Formula	Case	Theory	Remark	Result
HfF4(100)	ligand transfer F* + Al(CH3)3 → CH3* + AlF(CH3)2, which hands CH3 to a top Hf atom (originally bonded to 6 F; already with 1 CH3 in place of as many F), surface area of 1.52 nm² per cell	rev-vdW-DF2//r²SCAN+rVV10	not checked against measurements	energy of the most strongly bound state found (relative to the separated reactants) -1.07 eV
α-AlF3 (11-20) surface	ligand transfer F* + TiCl4 → Cl* + TiFCl3, which hands Cl to a top Al atom (originally bonded to 5 F), surface area of 1.39 nm² per cell	r²SCAN+rVV10	not checked against measurements	energy of the most strongly bound state found (relative to the separated reactants) -1.84 eV; reaction energy (from the most strongly bound state found to the separated products) 1.90 eV